Computed values

amorphous InGaZnO4 with a low mass density of 4.75 g cm⁻³, O atom (bonded to 2 In and 1 Ga; 3.06 Å from the defect) at interstitial H (charge -1; as a hydroxyl; nearest metals Zn at 2.4 Å, In at 2.5 Å, Zn at 2.5 Å, Zn at 2.9 Å and Ga at 3.1 Å); HSE06 on r2SCAN geometries (remark: such values missed their lab check; a learned potential made the glass; metals trap two of the electrons, and in HSE06 such forms are almost never as stable as charge +1); ¹⁷O quadrupole coupling constant (C_Q) 5.23 MHz